According to r2SCAN+rVV10, I on the Se site in alpha-GeSe has a Bader charge of the I atom in charge state +1 of -0.34 e. At the r2SCAN level, substitutional I in diamond-cubic Ge shows a Bader charge of the I atom in charge state -1 of -0.29 e. At the r2SCAN level, I on the Se site in MgZn7Se8 (F-43m, cubic) (an ordered alloy, on the 16e site with 4 Zn neighbours at a mean 2.47 Å) shows a Bader charge of the I atom in charge state +1 of -0.44 e.